First-principles data

Task: estimate the PBE0-D3(BJ)//ωB97X-D3(BJ) result for the post-reaction complex of the abstraction MoOCl4 + GeH3 → MoOCl3 + GeH3Cl in the gas phase (2S+1 = 2) (remark: not checked against measurements).
Answer: enthalpy at 298 K relative to the separated reactants -245.0 kJ/mol

Task: estimate the PW6B95-D3(BJ)//ωB97X-D3(BJ) result for the reactant complex of the gas-phase insertion TaH3Cp2 + SiCl2 → TaH2(SiHCl2)Cp2 (multiplicity: singlet) (remark: not checked against measurements).
Answer: enthalpy at 298 K relative to the separated reactants -91.8 kJ/mol

Q: What does r2SCAN-D4//ωB97X-D3(BJ) give for the product complex of the gas-phase ligand exchange MoO2(acac)2 + SiH2I2 → MoO2(acac)I + SiH2IOC(CH3)(CHC(CH3)(O)) (singlet; acac: acetylacetonate) (remark: not checked against measurements)?
A: The enthalpy at 298 K relative to the separated reactants is -36.0 kJ/mol.

Task: estimate the PBE0-D3(BJ)//ωB97X-D3(BJ) result for the reactant complex of the gas-phase protolysis MoO2(NH2)Cl + NH3 → MoO2(NH2)2 + HCl (singlet) (remark: not checked against measurements).
Answer: enthalpy at 298 K relative to the separated reactants -54.8 kJ/mol

Task: estimate the PW6B95-D3(BJ)//ωB97X-D3(BJ) (ωB97X-V for some structures) result for the exit-channel complex of the gas-phase RuOF4 + GeH4 → RuH(O)F3 + GeH3F ligand exchange (multiplicity: singlet) (remark: not checked against measurements).
Answer: enthalpy at 298 K relative to the separated reactants -128.3 kJ/mol

Task: estimate the ωB97M-V//ωB97X-D3(BJ) (ωB97X-V for some structures) result for the ReCl5···Si2H6 precursor complex on the gas-phase silylation pathway to Re(SiH3)Cl4 + SiH3Cl (spin triplet) (remark: not checked against measurements; strong spin-orbit coupling is left out).
Answer: enthalpy at 298 K relative to the separated reactants -9.1 kJ/mol

Task: estimate the PBE0-D3(BJ)//ωB97X-D3(BJ) result for the reactant complex of the gas-phase protolysis Rh(MeCp)(chd) + HCOOH → Rh(HCOO)(chd) + MeCpH (singlet; MeCpH: 1-methylcyclopentadiene, chd: 1,3-cyclohexadiene) (remark: not checked against measurements).
Answer: enthalpy at 298 K relative to the separated reactants -29.1 kJ/mol

Task: estimate the r2SCAN-D4//ωB97X-D3(BJ) result for the reactant complex of the gas-phase abstraction Sc(Me-amd)3 + H → Sc(CH3NC(CH2)NCH3)(Me-amd)2 + H2 (doublet; Me-amd: N,N'-dimethylacetamidinate) (remark: not checked against measurements).
Answer: enthalpy at 298 K relative to the separated reactants -12.6 kJ/mol